DFT results

CaTl3 (Pm-3m), (111) surface, 16.5 Å film by r²SCAN → workfunction 3.51 eV
Zn4SnPbGe2As8 (C2) by PET-MAD-S 1.6+D3(BJ) (machine-learned potential) → S-wave velocity of the polycrystalline material 2.446 km/s, Θ<sub>D</sub> (elastic) 281.7 K
VNi2Al (P4/mmm), (110) surface, 7.5 Å film by DFT-LDA → electronic DOS in a window of about ±0.2 eV centered on the Fermi energy 0.868 states/eV per atom
tetragonal NiIr<sub>4</sub>(1 0 0) slab (I4/m), film thickness 8.9 Å by r²SCAN → mean nearest-neighbour (NN) spacing 2.609 Å, slab thickness between the outermost nuclei 8.121 Å, minimum nearest-neighbour distance 2.588 Å
corundum-type In<sub>2</sub>S<sub>3</sub> by DD-PBE0 → theoretical maximum gap around the Fermi energy 1.092 eV, theoretical energy gap between occupied and unoccupied states 1.092 eV [observed: In2S3 (β, I41/amd): band gap 2.0 eV (direct)]
Cu2CrSe4 (P-42m) by DFT-LDA (remark: doubtful: the gap is so narrow that the bands may be crossed or inverted) → theoretical direct band gap 0.159 eV
HfRuNiSi2 (I-4m2) by MACE-MPA-0 (machine-learned potential) → lowest optical phonon frequency at Γ (imaginary shown as negative) 97.12 1/cm
orthorhombic AgW<sub>3</sub>(0 1 0) slab (Immm), film thickness 8.8 Å by r²SCAN → γ<sub>surf</sub> 2.60 J/m2
rhombohedral Sc<sub>2</sub>SeS (R3m) by PET-OMat-S (machine-learned potential) → lowest optical phonon frequency at Γ (imaginary shown as negative) 158.5 1/cm
SrYGa (P4/nmm), neutral H interstitial, 24-atom cell by TASK (remark: doubtful: the cells may differ in a second way, such as a distortion that only some of them made, so their differences needn't come from the stated change) → electronic DOS in a window of about ±0.4 eV centered on the Fermi energy 0.245 states/eV per atom
B3 AlP, Te<sub>Al</sub>, doped with 6.25% tellurium by GGA-PBEsol (remark: doubtful) → M<sub>tot</sub> per cell 0.322 μ_B, highest spin moment of any atom 0.038 μ_B
Ba2Pt2Al3 (C2/m) by HSE → B<sub>0</sub> 66 GPa